DFT results

Formula & Functional & Remark & G$_{ads}$ (harmonic), 10 Pa, 200 °C [eV] & G$_{ads}$ (harmonic), 10 Pa, 300 °C [eV] & G$_{ads}$ (harmonic), 10 Pa, 400 °C [eV] \\
\hline
atomic Br adsorbed on Si-terminated ZrSi2(021) (axes c < a < b) & rev-vdW-DF2 & this method missed its lab check on binding energies & -2.48 & -2.28 & -2.07 \\